Simulation summary

Q: What does optB88-vdW give for CoNi3Rh2Zn6 in Immm (remark: doubtful: it includes the strain energy of another functional's geometry)?
A: The alloy formation enthalpy from the Fm-3m parent compounds RhNiZn2 and CoNiZn2 is 3.471 meV atom⁻¹.